Compound; System; Method; Remark; (1+/1-) level's depth below the conduction band minimum [eV]
F_O in a-InGaZnO4; O site originally coordinated by Ga (1.84 Å), Zn (1.96 Å) and In (2.19 Å); DD-PBE0; "a learned potential made the glass; not checked against measurements; one site in one model"; -0.90